Calculations on an atomically thin sheet of Ge2O3 (R-3) (1 ML) with LDA yield an ionization energy of 6.10 eV.
Calculations on the La2LiO6Sb(010) surface (P21/c) (d_slab = 5.7 Å) with vdW-DF-cx yield an ionization energy of 5.23 eV.
With vdW-DF-cx, we obtain for the AsRhTe(001) surface (P213) (d_slab = 15.4 Å) an ionization energy of 4.80 eV.
Calculations on an atomically thin sheet of Br2NbS2 (C2/m) (3L) with r2SCAN+rVV10 yield an ionization energy of 5.82 eV.
With r2SCAN+D3(BJ), we obtain for a sheet of Li2SeI6 (R-3) (3 layers) an ionization energy of 6.59 eV.
Calculations on the (010) surface of YScIn2N4 (P21/m) (5.0 Å film) with r²SCAN yield an ionization energy of 3.97 eV.
Calculations on the AuLaO(101) surface (P4/nmm) (d_slab = 3.5 Å) with HSE yield an ionization energy of 3.92 eV.
With r²SCAN, we obtain for the Al3As2Sb(10-10) surface (P63mc) (d_slab = 7.1 Å) an ionization energy of 5.02 eV.